gaseous AlC4Cl2H10NO in the saturated vapor over solid Al2(dmae)2Cl4, molecular crystal, sp. gr. P21/c, Z(primitive) = 2, assumed isotypic with the Ga analogue
functional: rev-vdW-DF2
remark: this method missed its lab check on differences between like compounds; melting and decomposition are ignored; this method overstates metal-organics' vapor pressures, on average over tenfold; this functional's sublimation energies depend on the pseudopotentials
mole fraction (at the temperature where the vapor pressure is 1 Torr): 0.013

gaseous AlC6H13O3 in the saturated vapor over solid Al2(C4H7O3)2(Me)4 (C4H7O3 has SMILES COC(=O)C(C)[O-]), molecular crystal, sp. gr. P21/c, Z(primitive) = 2, assumed isotypic with the Ga analogue
functional: r²SCAN-D4//rev-vdW-DF2
remark: the same calculation in rev-vdW-DF2 missed its lab check on differences between like compounds; melting and decomposition are ignored; this method overstates metal-organics' vapor pressures, on average over tenfold
mole fraction (at the temperature where the vapor pressure is 1 Torr): 0.0072

gaseous MoCl5 in the saturated vapor over solid Mo2Cl10, molecular solid, space group: Pnma, formula units per primitive cell: 4
functional: r²SCAN-D4//rev-vdW-DF2
remark: the same calculation in rev-vdW-DF2 missed its lab check on differences between like compounds; melting and decomposition are ignored; the crystal's vibrations may need more k-points; the crystal's electronic state is unsure
mole fraction (at the temperature where the vapor pressure is 1 Torr): 1

gaseous CdI2 in the saturated vapor over solid CdI2, layered structure, space group P-3m1, 1 formula unit per primitive cell
functional: rev-vdW-DF2
remark: this method missed its lab check on differences between like compounds; melting and decomposition are ignored; this functional's sublimation energies depend on the pseudopotentials
mole fraction (at the temperature where the vapor pressure is 1 Torr): 0.99

gaseous ZnC11H27N3O in the saturated vapor over solid Zn2(C10H24N3O)2(Me)2 (C10H24N3O has SMILES CN(C)CC([O-])(CN(C)C)CN(C)C), P21/c molecular crystal with 2 formula units in the primitive unit cell
functional: rev-vdW-DF2
remark: this method missed its lab check on differences between like compounds; melting and decomposition are ignored; this method overstates metal-organics' vapor pressures, on average over tenfold; this functional's sublimation energies depend on the pseudopotentials
mole fraction (at the temperature where the vapor pressure is 1 Torr): 0.89

gaseous Ga2(dmae)2Cl4 in the saturated vapor over solid Ga2(dmae)2Cl4, P21/c molecular crystal with 2 formula units in the primitive unit cell
functional: rev-vdW-DF2
remark: this method missed its lab check on differences between like compounds; melting and decomposition are ignored; this method overstates metal-organics' vapor pressures, on average over tenfold; this functional's sublimation energies depend on the pseudopotentials
mole fraction (at the temperature where the vapor pressure is 1 Torr): 0.18

gaseous AlC12H27O3 in the saturated vapor over solid Al2(OtBu)6, molecular crystal, space group P-1, 1 formula unit per primitive cell, hypothetical packing copied from the In analogue, an ordered model of a disordered crystal
functional: PBE0-D4//rev-vdW-DF2
remark: the same calculation in rev-vdW-DF2 missed its lab check on differences between like compounds; melting and decomposition are ignored; this method overstates metal-organics' vapor pressures, on average over tenfold
mole fraction (at the temperature where the vapor pressure is 1 Torr): 4.4e-14

gaseous Al2(C6H11O)2Cl4 in the saturated vapor over solid Al2(C6H11O)2Cl4 (C6H11O has SMILES [O-]C1CCCCC1), molecular crystal, space group P-1, 1 formula unit per primitive cell
functional: rev-vdW-DF2
remark: this method missed its lab check on differences between like compounds; melting and decomposition are ignored; this method overstates metal-organics' vapor pressures, on average over tenfold; this functional's sublimation energies depend on the pseudopotentials
mole fraction (at the temperature where the vapor pressure is 1 Torr): 1

gaseous Sn2Cl4 in the saturated vapor over solid SnCl2, chain structure, space group Pnma, 4 formula units per primitive cell
functional: r²SCAN-D4//rev-vdW-DF2
remark: the same calculation in rev-vdW-DF2 missed its lab check on differences between like compounds; melting and decomposition are ignored; the crystal's vibrations may need more k-points
mole fraction (at the temperature where the vapor pressure is 1 Torr): 0.54

gaseous Sn(Me)3(OH) in the saturated vapor over solid Sn(Me)3(OH), chain structure, space group P21, an ordered model of a disordered crystal
functional: r²SCAN-D4//rev-vdW-DF2
remark: the same calculation in rev-vdW-DF2 missed its lab check on differences between like compounds; melting and decomposition are ignored; this method overstates metal-organics' vapor pressures, on average over tenfold
mole fraction (at the temperature where the vapor pressure is 1 Torr): 1

gaseous BeCl2 in the saturated vapor over solid BeCl2, chain structure, space group Ibam, 2 formula units per primitive cell
functional: PBE0-D4//rev-vdW-DF2
remark: the same calculation in rev-vdW-DF2 missed its lab check on differences between like compounds; melting and decomposition are ignored
mole fraction (at the temperature where the vapor pressure is 1 Torr): 0.61

gaseous AlC6H16NO in the saturated vapor over solid Al2(dmae)2(Me)4, molecular crystal, space group Pccn, 4 formula units per primitive cell, hypothetical packing copied from the In analogue
functional: PBE0-D4//rev-vdW-DF2
remark: the same calculation in rev-vdW-DF2 missed its lab check on differences between like compounds; melting and decomposition are ignored; this method overstates metal-organics' vapor pressures, on average over tenfold
mole fraction (at the temperature where the vapor pressure is 1 Torr): 0.00010

gaseous Nb2Cl10 in the saturated vapor over solid Nb2Cl10, C2/m molecular crystal with 3 formula units in the primitive unit cell
functional: r²SCAN+rVV10//rev-vdW-DF2
remark: the same calculation in rev-vdW-DF2 missed its lab check on differences between like compounds; melting and decomposition are ignored
mole fraction (at the temperature where the vapor pressure is 1 Torr): 8.6e-05

gaseous Cu2(C11H23N2O)2 in the saturated vapor over solid Cu2(C11H23N2O)2 (C11H23N2O has SMILES CC(C)N=C([N-]C(C)C)OC(C)(C)C), molecular crystal, space group Pbca, 4 formula units per primitive cell
functional: r²SCAN-D4//rev-vdW-DF2
remark: the same calculation in rev-vdW-DF2 missed its lab check on differences between like compounds; melting and decomposition are ignored; this method overstates metal-organics' vapor pressures, on average over tenfold
mole fraction (at the temperature where the vapor pressure is 1 Torr): 1

gaseous GaC7H17O2 in the saturated vapor over solid Ga2(mmp)2(Me)4, molecular crystal, space group P21/c, 2 formula units per primitive cell, hypothetical packing copied from the In analogue
functional: rev-vdW-DF2
remark: this method missed its lab check on differences between like compounds; melting and decomposition are ignored; this method overstates metal-organics' vapor pressures, on average over tenfold; this functional's sublimation energies depend on the pseudopotentials
mole fraction (at the temperature where the vapor pressure is 1 Torr): 0.012

gaseous W2Br8S2 in the saturated vapor over solid W2Br8S2, P21/c molecular crystal with 2 formula units in the primitive unit cell
functional: rev-vdW-DF2
remark: this method missed its lab check on differences between like compounds; melting and decomposition are ignored; the crystal's vibrations may need more k-points; this functional's sublimation energies depend on the pseudopotentials
mole fraction (at the temperature where the vapor pressure is 1 Torr): 1.3e-07

gaseous AlC6H16N in the saturated vapor over solid Al2(NiPr2)2H4, C2/c molecular crystal with 2 formula units in the primitive unit cell
functional: r²SCAN-D4//rev-vdW-DF2
remark: the same calculation in rev-vdW-DF2 missed its lab check on differences between like compounds; melting and decomposition are ignored; this method overstates metal-organics' vapor pressures, on average over tenfold; a very soft mode may overstate the entropy and pressure
mole fraction (at the temperature where the vapor pressure is 1 Torr): 3.5e-06

gaseous Mo2(O2CCF3)4 in the saturated vapor over solid Mo2(O2CCF3)4, molecular crystal, space group P-1, 1 formula unit per primitive cell
functional: r²SCAN-D4//rev-vdW-DF2
remark: the same calculation in rev-vdW-DF2 missed its lab check on differences between like compounds; melting and decomposition are ignored; this method overstates metal-organics' vapor pressures, on average over tenfold; a very soft mode may overstate the entropy and pressure
mole fraction (at the temperature where the vapor pressure is 1 Torr): 1

gaseous CuC8H17N2 in the saturated vapor over solid Cu2(iPr-amd)2, molecular crystal, space group C2/c, 4 formula units per primitive cell
functional: rev-vdW-DF2
remark: this method missed its lab check on differences between like compounds; melting and decomposition are ignored; this method overstates metal-organics' vapor pressures, on average over tenfold; a very soft mode may overstate the entropy and pressure; this functional's sublimation energies depend on the pseudopotentials
mole fraction (at the temperature where the vapor pressure is 1 Torr): 1.7e-16

gaseous MgC11H21NO3 in the saturated vapor over solid Mg2(dmamp)2(acac)2, molecular solid, space group: P1̄, formula units per primitive cell: 1
functional: r²SCAN+rVV10//rev-vdW-DF2
remark: the same calculation in rev-vdW-DF2 missed its lab check on differences between like compounds; melting and decomposition are ignored
mole fraction (at the temperature where the vapor pressure is 1 Torr): 8.6e-08

gaseous GaC8H18NO in the saturated vapor over solid Ga2(C6H12NO)2(Me)4 (C6H12NO has SMILES CC([O-])=NC(C)(C)C), molecular crystal, space group P-1, hypothetical packing copied from the Al analogue
functional: PBE0-D4//rev-vdW-DF2
remark: the same calculation in rev-vdW-DF2 missed its lab check on differences between like compounds; melting and decomposition are ignored; this method overstates metal-organics' vapor pressures, on average over tenfold; a free molecule has an imaginary mode
mole fraction (at the temperature where the vapor pressure is 1 Torr): 1

gaseous ZrC17H34O6 in the saturated vapor over solid Zr2(C8H13O3)2(OiPr)6 (C8H13O3 has SMILES CC([O-])=CC(=O)OC(C)(C)C), P1̄ molecular crystal with 2 formula units in the primitive unit cell
functional: PBE0-D4//rev-vdW-DF2
remark: the same calculation in rev-vdW-DF2 missed its lab check on differences between like compounds; melting and decomposition are ignored; this method overstates metal-organics' vapor pressures, on average over tenfold; a very soft mode may overstate the entropy and pressure
mole fraction (at the temperature where the vapor pressure is 1 Torr): 0.40

gaseous Zn2Cl4 in the saturated vapor over solid ZnCl2, framework structure, space group Pna21, 4 formula units per primitive cell
functional: PBE0-D4//rev-vdW-DF2
remark: the same calculation in rev-vdW-DF2 missed its lab check on differences between like compounds; melting and decomposition are ignored
mole fraction (at the temperature where the vapor pressure is 1 Torr): 0.0088

gaseous Re2(CO)10 in the saturated vapor over solid Re2(CO)10, C2/c molecular crystal with 2 formula units in the primitive unit cell
functional: r²SCAN+rVV10//rev-vdW-DF2
remark: the same calculation in rev-vdW-DF2 missed its lab check on differences between like compounds; melting and decomposition are ignored
mole fraction (at the temperature where the vapor pressure is 1 Torr): 1

gaseous Mo4F20 in the saturated vapor over solid Mo4F20, molecular solid, space group: C2/m, formula units per primitive cell: 1
functional: r²SCAN-D4//rev-vdW-DF2
remark: the same calculation in rev-vdW-DF2 missed its lab check on differences between like compounds; melting and decomposition are ignored; the crystal's vibrations may need more k-points; a very soft mode may overstate the entropy and pressure
mole fraction (at the temperature where the vapor pressure is 1 Torr): 1

gaseous GaC5H12N in the saturated vapor over solid Ga2(C5H10N)2H4 (C5H10N has SMILES C1CC[N-]CC1), molecular crystal, space group P21/c, 2 formula units per primitive cell
functional: r²SCAN-D4//rev-vdW-DF2
remark: the same calculation in rev-vdW-DF2 missed its lab check on differences between like compounds; melting and decomposition are ignored; this method overstates metal-organics' vapor pressures, on average over tenfold
mole fraction (at the temperature where the vapor pressure is 1 Torr): 1e-08

gaseous Cu2(C7H12N3)2 in the saturated vapor over solid Cu2(C7H12N3)2 (C7H12N3 has SMILES C1CN=C2[N-]CCCN2C1), molecular crystal, space group P21/c, 2 formula units per primitive cell
functional: rev-vdW-DF2
remark: this method missed its lab check on differences between like compounds; melting and decomposition are ignored; this method overstates metal-organics' vapor pressures, on average over tenfold; a very soft mode may overstate the entropy and pressure; this functional's sublimation energies depend on the pseudopotentials
mole fraction (at the temperature where the vapor pressure is 1 Torr): 1

gaseous AlI3 in the saturated vapor over solid Al2I6, molecular crystal, space group P21/c, 2 formula units per primitive cell
functional: PBE0-D4//rev-vdW-DF2
remark: the same calculation in rev-vdW-DF2 missed its lab check on differences between like compounds; melting and decomposition are ignored; a very soft mode may overstate the entropy and pressure
mole fraction (at the temperature where the vapor pressure is 1 Torr): 0.14

gaseous InC9F6H16NO2 in the saturated vapor over solid In2(C7H10F6NO2)2(Me)4 (C7H10F6NO2 has SMILES COCCNCC([O-])(C(F)(F)F)C(F)(F)F), P21/c molecular crystal with 2 formula units in the primitive unit cell
functional: r²SCAN+rVV10//rev-vdW-DF2
remark: the same calculation in rev-vdW-DF2 missed its lab check on differences between like compounds; melting and decomposition are ignored
mole fraction (at the temperature where the vapor pressure is 1 Torr): 0.99

gaseous NbI5 in the saturated vapor over solid Nb2I10, molecular solid, space group: P1̄, formula units per primitive cell: 1
functional: r²SCAN-D4//rev-vdW-DF2
remark: the same calculation in rev-vdW-DF2 missed its lab check on differences between like compounds; melting and decomposition are ignored; the crystal's vibrations may need more k-points
mole fraction (at the temperature where the vapor pressure is 1 Torr): 1

gaseous WOCl4 in the saturated vapor over solid WOCl4, chain structure, space group I4, 1 formula unit per primitive cell
functional: r²SCAN+rVV10//rev-vdW-DF2
remark: the same calculation in rev-vdW-DF2 missed its lab check on differences between like compounds; melting and decomposition are ignored
mole fraction (at the temperature where the vapor pressure is 1 Torr): 1

gaseous Zr2Cl8 in the saturated vapor over solid ZrCl4, chain structure, space group P2/c, 2 formula units per primitive cell
functional: PBE0-D4//rev-vdW-DF2
remark: the same calculation in rev-vdW-DF2 missed its lab check on differences between like compounds; melting and decomposition are ignored
mole fraction (at the temperature where the vapor pressure is 1 Torr): 7.9e-05